First-principles data

r2SCAN+rVV10 run on Si(100) slab with HF uptake of 0.8 molecules per square nanometre, built from the bare p(2×2) surface with buckled dimers, 1.18 nm² supercell (remark: this method missed its lab check on level shifts) finished: shift of the vacuum level from the unmodified surface (against the potential deep in the slab) = 0.10 eV
HSE06//r2SCAN+rVV10 run on a rearranged form of bare monoclinic HfO2(001), after adsorbing 11.4 HCl per nm², 1.05 nm² cell (remark: a rebuilt layer, which a real surface needn't reach) finished: shift of the vacuum level from the unmodified surface (against the potential deep in the slab) = 0.31 eV
HSE06//r2SCAN+rVV10 run on initially clean bixbyite In₂O₃(111) with 10.1 adsorbed H atoms per nm², 1.78 nm² supercell (remark: a rebuilt layer, which a real surface needn't reach; electrons probably enter the slab's conduction band, so it's sensitive to the cell and method) finished: shift of the vacuum level from the unmodified surface (against the potential deep in the slab) = -1.15 eV
r2SCAN+rVV10 run on initially bare amorphous Al₂O₃ surface after substitution of 2 F for each of 0.9 O atoms per nm², 1.11 nm² supercell (remark: a rebuilt layer, which a real surface needn't reach; one patch of a glass that a learned potential made; the slab may be too thin) finished: shift of the vacuum level from the unmodified surface (against the potential deep in the slab) = -0.07 eV
HSE06//r2SCAN+rVV10 run on OH-terminated α-quartz SiO₂(0001) (9.7 geminal OH per nm²) after uptake of 5.6 HCl per nm², 1.44 nm² supercell finished: shift of the vacuum level from the unmodified surface (against the potential deep in the slab) = 0.48 eV